| crystal | symmetry | functional | remark | formation energy per atom [eV/atom] |
|---|---|---|---|---|
| Cu3Pt2Ni | P3m1 | OFR2 | doubtful: it includes the strain energy of another functional's geometry | 0.0 |
| BiSc$_7$O$_4$S$_8$ | No. 107 | r²SCAN | - | -2.4 |
| ZnGaSnAs3 | Imm2 | BEEF-vdW | - | -0.2 |
| Al$_7$Co$_5$ | No. 38 | HSE | doubtful | -0.2 |
| HgMg$_2$Se$_3$ | No. 12 | PET-MAD-S 1.6 (machine-learned potential) | - | -1.0 |
| Al$_5$InAs$_4$Sb$_2$ | No. 156 | r²SCAN | - | -0.4 |
| Pt$_5$Sc | No. 191 | PET-OMat-S (machine-learned potential) | - | -0.5 |
| AgPtCa$_4$ | No. 15 | PET-OMat-S (machine-learned potential) | - | -0.5 |
| HgRuBa$_2$N | No. 123 | LDA | doubtful: it includes the strain energy of another functional's geometry | -0.5 |
| SnZnCu$_2$O$_4$ | No. 1 | rMS-RPBEl | doubtful: it includes the strain energy of another functional's geometry | -0.9 |
| Cu$_5$Rh | No. 155 | optB88-vdW | doubtful: it includes the strain energy of another functional's geometry | 0.0 |
| NaRhS2 | P-3m1 | WC | doubtful: it includes the strain energy of another functional's geometry | -0.8 |